DFT results

compound & symmetry & system & functional & result \\
\hline
LaAgTa$_2$O$_7$ & P4$_1$22, tetragonal & - & DFT-r2SCAN & formation enthalpy -2.94 eV per atom \\
(131)-oriented Li$_2$MgNi$_2$CuAs$_3$ surface & Amm2, orthorhombic & NSP calculation & DFT-r2SCAN & γ$_{surf}$ 0.88 J m-2 \\
tungsten(VI) dichloride dioxide & Cc, monoclinic & - & r2SCAN+D4 & shear modulus μ 16 GPa; elastic modulus 42 GPa \\
cadmium hydroxychloride & P$\bar{3}$m1, trigonal & - & HSE06+D3 & ρ$_{calc}$ 4.48 g cm⁻³; energy above the convex hull of competing phases 84 meV atom⁻¹ \\